[r2SCAN+U] Li4PbCu3F12 [Im-3]: Bader partial charge averaged over Li sites = 0.92 e, Bader partial charge averaged over Pb sites = 1.63 e, Bader partial charge averaged over Cu sites = 1.41 e, Bader partial charge averaged over F sites = -0.79 e
[r2SCAN+rVV10] TlBaTeBr [R-3m]: Bader partial charge averaged over Tl sites = 0.41 e, Bader partial charge averaged over Ba sites = 1.49 e, Bader partial charge averaged over Te sites = -1.10 e, Bader partial charge averaged over Br sites = -0.79 e
[DFT (r2SCAN)] Ba3Mg7In4 [C2/m]: Bader partial charge averaged over Ba sites = 1.11 e, Bader partial charge averaged over Mg sites = 0.94 e, Bader partial charge averaged over In sites = -2.48 e
[r2SCAN+U+rVV10] Cs2CoPdO4 [C2/m]: Bader partial charge averaged over Cs sites = 0.86 e, Bader partial charge averaged over Co sites = 1.51 e, Bader partial charge averaged over Pd sites = 0.85 e, Bader partial charge averaged over O sites = -1.02 e
[DFT (r2SCAN)] Sr2CaAu6 [P6/mmm]: Bader partial charge averaged over Sr sites = 1.46 e, Bader partial charge averaged over Ca sites = 1.49 e, Bader partial charge averaged over Au sites = -0.73 e
[r2SCAN+rVV10] C13H11CuN3O5S [P1]: Bader partial charge averaged over Cu sites = 1.20 e, Bader partial charge averaged over C sites = 0.19 e, Bader partial charge averaged over O sites = -0.84 e, Bader partial charge averaged over N sites = -0.59 e, Bader partial charge averaged over H sites = 0.09 e, Bader partial charge averaged over S sites = 1.27 e
[r2SCAN+rVV10] C24H46Cl2P2Pd [P-1]: Bader partial charge averaged over Pd sites = 0.33 e, Bader partial charge averaged over C sites = -0.14 e, Bader partial charge averaged over P sites = 1.79 e, Bader partial charge averaged over H sites = 0.01 e, Bader partial charge averaged over Cl sites = -0.57 e
[DFT (r2SCAN)] YSc3Al8 [P3m1]: Bader partial charge averaged over Y sites = 1.37 e, Bader partial charge averaged over Sc sites = 1.36 e, Bader partial charge averaged over Al sites = -0.68 e
[DFT (r2SCAN)] Sr3Al4Si2 [C2/m]: Bader partial charge averaged over Sr sites = 1.35 e, Bader partial charge averaged over Si sites = -2.41 e
[DFT (r2SCAN)] Cu8Au4In [Pmm2]: Bader partial charge averaged over Cu sites = 0.19 e, Bader partial charge averaged over Au sites = -0.49 e, Bader partial charge averaged over In sites = 0.44 e
[r2SCAN+rVV10] Sr2BiBr [R-3m]: Bader partial charge averaged over Sr sites = 1.44 e, Bader partial charge averaged over Bi sites = -1.95 e, Bader partial charge averaged over Br sites = -0.92 e
[DFT (r2SCAN)] W2B [I4/mcm]: Bader partial charge averaged over W sites = 0.53 e, Bader partial charge averaged over B sites = -1.06 e